{"compound": "non-crystalline tantalum aluminum oxide (Al/(Ta+Al) = 0.39)", "method": "r²SCAN with HSE06's shift", "remark": "a learned potential made the glass", "calculated Tauc gap [eV]": 4.892, "refractive index at 633 nm": 1.960}